Calculated properties

At the r2SCAN on r2SCAN+rVV10 geometries level, a Si atom (in C3H9Si; bonded to 3 C, and to 3 Cu of the surface) of the adsorbed product of the step SiHMe3 → SiMe3* + H* on adsorbate-free Cu(111) (coverage 1.14 per nm²) (remark: the product may have lower forms) shows a net Bader charge of the silicon atom in the ground state of 2.03 e, a Bader atomic charge q(Si) in the core-hole final state, hole charge counted of 1.11 e and a number of electrons gained by the adsorbate on core-hole formation from Bader analysis, which overestimates the charge transfer of 0.84. At the ωB97M-V/SMD//B3LYP-D4 level, the transition state in the aqueous oxidation of the Ge-H bond of Ge(GeH3)3-H (a cluster model of germanium) by H2O2 with HF (3 further explicit waters, etchant at 1 mol/L, its parts already together, one-step oxidation; at this point: Ge-O forms, H-O forms, Ge-H breaks, O-O breaks and H transfer) (remark: probably too high, as this functional overestimates saddles with a long O-O bond) shows a Wiberg bond index of the Ge–H bond to the leaving group of 0.67, a q_IAO(central Ge) of 0.07 e, a q_IAO(leaving H) of 0.03 e and a Wiberg index for the partially formed Ge-O bond of 0.11. At the PBEsol ΔSCF on r2SCAN+rVV10 geometries level, a Si atom (in SiH3; bonded to 3 H, and to O of the surface) of the adsorbed product of the step SiH3(NiPr2) → SiH3* + NiPr2* on clean rutile TiO2(110) (coverage 0.87 per nm²) (remark: its lab check passed, but had no case like this; the product may have lower forms) shows a Si 2p3/2 binding energy (referenced to the vacuum level of the adsorbate-free surface, calibrated to one measured line) of 106.94 eV. According to harmonic transition-state theory on rev-vdW-DF2, the reaction Rh(CH2CHCHCH2)(Cp)* → Rh(cyclo[CCHCHCHCH])(CH2CHCHCH2)* + H* on Rh(211) precovered with 1.7 (Cp) per nm² (1.78 nm² cell) (remark: this method missed its lab check on clean surfaces' barriers; the layer rearranges into a higher form than its reference, and a lower one may exist; the search may have missed a lower arrangement of the layer; may be too fast, as any rise to the separated fragments isn't counted) has a log10 of the forward rate constant in s⁻¹ at 200 °C of 9.5, a log10 of the forward rate constant in s⁻¹ at 300 °C of 10.1, a log10 of the forward rate constant in s⁻¹ at 400 °C of 10.6 and a common logarithm of the reaction probability per surface collision from the gas phase at 300 °C, layer blocking not included of 0.0. According to HSE06 on r2SCAN+rVV10 geometries, a GaSe-type Ga2SSe bilayer in AbbA CbbC stacking with the layers facing each other through their S planes, each layer S-Ga-Ga-Se from the interface outward (sites lettered from the bottom, anions in capitals) (remark: not checked against measurements) has an E_VBM relative to the top-surface vacuum level, at k = Γ + 0.14(K − Γ) of -6.128 eV, a VBM weight on layer 1 from the bottom of 50 %, a VBM weight on layer 2 from the bottom of 50 %, a CBM at M vs. vacuum (top surface) of -3.467 eV, a layer-projected weight of the conduction band minimum (CBM) on layer 1 from the bottom of 50 % and a layer-projected weight of the conduction band minimum (CBM) on layer 2 from the bottom of 50 %. According to B3LYP-D4/C-PCM, the second saddle point on the aqueous HF cleavage path of the Si-Si bond of Si(SiH3)(OH)2-SiH3 (cluster model of silicon) (4 further explicit waters, etchant at 1 mol/L, associative path; at this point: Si-Si breaks and 2 H transfers) has an interatomic distance r(Si-Si) for the bond to the departing group of 3.320 Å and an imaginary frequency magnitude of 80 cm⁻¹. At the LAK on r2SCAN geometries level, a Ga atom (bonded to 4 O; 3.52 Å from the defect) at interstitial H (charge -1; as a hydroxyl; nearest metals Ga at 2.3 Å, Zn at 2.4 Å, Ga at 2.5 Å, Ga at 2.5 Å and Zn at 2.7 Å) in amorphous ternary oxide containing gallium and zinc in a mole ratio of 2 to 1 (remark: such values missed their lab check; a learned potential made the glass; metals trap two of the electrons; includes a lasting rearrangement of the glass) shows a ⁷¹Ga quadrupole coupling constant (C_Q) of 12.9 MHz. According to DD-PBE0 on HSE06 geometries, a substitutional C impurity at the N site paired with a substitutional C impurity at the N site in hexagonal boron nitride (at the measured lattice, charge -1, spin 1/2, about C2v symmetry, nucleus: B with 1 N at 1.47 Å and 2 C at 1.48 Å, 1.48 Å from the atom with the most spin) has an a_iso(¹¹B) of -22.7 MHz, a dipolar hyperfine coupling T of ¹¹B (A∥ = a_iso + 2T) of -3.76 MHz, a boron-11 quadrupole coupling constant (QCC) of 3.99 MHz and a net spin within the atom's Voronoi cell of -0.040 electrons. According to DD-PBE0 on HSE06 geometries, Cd on a lattice site in Ge (germanium) (at the measured lattice, charge 0, spin 1, about C3v symmetry, nucleus: Ge with 4 Ge at 2.41 to 2.45 Å, 2.41 Å from the atom with the most spin, mean of 3 alike) (remark: probably depends on the cell's size; sensitive to the k-mesh) has a net spin within the atom's Voronoi cell of 0.011 electrons. At the r²SCAN level, Fe migration by the interstitial mechanism in Ta (Im-3m) (remark: not checked against measurements) shows a transition-state solution energy of Fe, highest saddle, vs. elemental bulk Fe of 3.25 eV. According to r2SCAN+rVV10, the reaction Si3H8(g) → SiH(SiH3)2* + H* (dissociative adsorption; SiH(SiH3)2 goes to the Si adatom and H to the Si rest atom) at an adatom and the nearest rest atom (bare Si and bare Si) on clean Si(111)-2×2 with adatoms (1.54 nm² cell) has a length of the new Si-Si bond in the product of 2.35 Å and a length of the newly formed H–Si bond in the product of 1.49 Å. According to r2SCAN with semicore states, an In atom (bonded to 6 O at 2.13 to 2.32 Å) in amorphous In-Ga-Zn-O (In:Ga:Zn = 3:2:1) (defect-free, quenched sample 8) (remark: such values missed their lab check, which had only other elements; a learned potential made the glass) has a ¹¹⁵In nuclear quadrupole coupling constant (C_Q) of 205 MHz.